DFT results

Formula	Space group	System	Method	Remark	Result
RuCuZn2	R-3m	(10-10) surface, 7.7 Å film	HSEsol	-	D(E) averaged from about 0.2 eV below to about 0.2 eV above E_F 0.396 states/eV per atom
Y2Co17	R-3m	neutral Y vacancy, 38-atom cell, Co-rich	r2SCAN	-	defect formation energy 3.3 eV
Mo3VSe8	Pmm2, no. 25	v_Mo^{×} defect (site 3 of 3), cell size N_atoms = 24	HSE06	doubtful: the cells may be in different spin or electronic states, so their differences needn't come from the stated change	D(E) averaged from about 0.4 eV below to about 0.4 eV above E_F 0.438 states/eV per atom
Rh7Ga	Fm-3m, no. 225	Al_Ga defect, 1-in-4 replacement	r2SCAN	-	energy of substitution -0.8 eV